First-principles data

Compound	Symmetry	Case	Theory	Interatomic distance for the most elongated Fe–Fe neighbor pair under 22.5% tensile strain [angstrom]
Fe	Im-3m	in tension along [100], other stresses relaxed	DFT-PBEsol	3.415